{"formula": "zinc-blende TlBi", "case": "(110) surface, 14.5-Å-thick slab", "xc": "PBEsol", "remark": "doubtful: the cells may differ in a second way, such as a distortion that only some of them made, so their differences needn't come from the stated change", "surface energy per unit area [J m⁻²]": 0.23}
{"formula": "MgHg4Te5", "sg": "I-4m2", "case": "(100) surface, 9.2-Å-thick slab", "xc": "PET-MAD-S 1.6 (machine-learned potential)", "surface energy per unit area [J m⁻²]": 0.23}
{"formula": "CuPt-ordered AlGaAs2", "case": "(11-20) surface, 8.0-Å-thick slab", "xc": "PBEsol", "surface energy per unit area [J m⁻²]": 0.74}
{"formula": "beta-Si3N4", "sg": "P63/m", "case": "(0001) surface, 7.3-Å-thick slab", "lab value": "Si3N4 (phase not stated): mean surface energy 1.8 J/m² (clean powder)", "xc": "SevenNet-l3i5 (machine-learned potential)", "surface energy per unit area [J m⁻²]": 2.71}
{"formula": "ZrTiSi4", "sg": "F222", "case": "(110) surface, 4.3-Å-thick slab", "xc": "PBEsol", "surface energy per unit area [J m⁻²]": 2.01}
{"formula": "D023 HfAl3", "sg": "I4/mmm", "case": "(100) surface, 10.0 Å film", "xc": "MACE-MPA-0 (machine-learned potential)", "surface energy per unit area [J m⁻²]": 1.62}
{"formula": "CaBi2", "sg": "Cmcm", "case": "(001) surface, 11.3-Å-thick slab", "xc": "PBEsol", "surface energy per unit area [J m⁻²]": 0.64}
{"formula": "fcc Ca", "case": "(110) surface, 9.6-Å-thick slab", "xc": "MEAM (force field)", "surface energy per unit area [J m⁻²]": 0.47}
{"formula": "Fe2ZrSi2", "sg": "I4/mmm", "case": "(100) surface, 5.7 Å film", "xc": "PBE", "remark": "doubtful: it includes the strain energy of another functional's geometry", "surface energy per unit area [J m⁻²]": 2.63}
{"formula": "Cd2MgS3", "sg": "P3m1", "case": "(11-20) surface, 6.1-Å-thick slab", "xc": "SevenNet-0 (machine-learned potential)", "surface energy per unit area [J m⁻²]": 0.47}
{"formula": "cubic ZrOS", "case": "(001) surface, 5.7-Å-thick slab", "xc": "RPBE", "remark": "doubtful: it includes the strain energy of another functional's geometry", "surface energy per unit area [J m⁻²]": 1.19}
{"formula": "Ni2AlSb", "sg": "Pmm2", "case": "(110) surface, 4.8-Å-thick slab", "xc": "PBE", "surface energy per unit area [J m⁻²]": 0.60}
{"formula": "CuAl6", "sg": "C2/m", "case": "(100) surface, 5.6 Å film", "xc": "LDA", "remark": "doubtful: it includes the strain energy of another functional's geometry", "surface energy per unit area [J m⁻²]": 1.12}
{"formula": "ZnSiS3", "sg": "Cc", "case": "(010) surface, 22.2-Å-thick slab", "xc": "PBEsol", "surface energy per unit area [J m⁻²]": 0.51}
{"formula": "TaW2", "sg": "Fmmm", "case": "(001) surface, 13.5-Å-thick slab", "xc": "PET-OMat-S (machine-learned potential)", "surface energy per unit area [J m⁻²]": 3.20}
{"formula": "breithauptite (NiSb)", "case": "(10-10) surface, 6.8-Å-thick slab", "xc": "LDA", "surface energy per unit area [J m⁻²]": 1.17}